First-principles data

Q: What does DFT (LDA) give for Mo3Sb7 (Im-3m) (+2% uniaxial strain along [001], other dimensions held)?
A: The calculated band-gap energy is 0.00 eV.

Q: What does DFT-HSE06 give for Mn2MoN (P-6m2, no. 187)?
A: The magnetic moment is 1.53 μB per atom.